Calculated properties

HSE06 run on BaMg4GeAs2 (space group P4/mmm) finished: calculated bandgap = 0.87 eV